Within r2SCAN+rVV10, the reaction As-Se + H2 → As-H + H-Se of one molecule with one As-Se bond in amorphous As2Se3 (at one 2.46 Å bond picked as typical, with the attacked As bonded to 3 Se, and the leaving Se to 1 Se and 1 As at an angle of 108° to the bond, at the transition state) (remark: a learned potential made the glass; other bonds change too) is found to have a Bader charge on As at the site of attack of 0.70 e, a Bader charge of the leaving selenium of -0.28 e, a Bader effective charge of the attacking H atom from the molecule of -0.18 e and a Bader charge on the transferred H atom of 0.12 e.
Within rev-vdW-DF2, SiF* on Si-terminated ZrSi2(021) (c < a < b) is found to have a net Bader charge of the adsorbate of -0.27 e, a work function shift on adsorption at 1 adsorbate per 0.92 nm² of 0.17 eV and a highest harmonic vibrational frequency of the adsorbate of 807 cm-1.